## atomic Cl adsorbed on α-cristobalite SiO2(101) with 2.4 OSiMe3 and 2.4 OH per nm², coverage 0.61 per nm², reacted: on 1 Si, CH3 came loose from the slab, and in the surface 1 Si-C bond opened
ωB97M-V//r2SCAN+rVV10 results
remark: not checked against measurements; one of several forms of this termination; other products may be lower
reactive chemisorption energy, gas-phase reference (negative = exothermic): -1.20 eV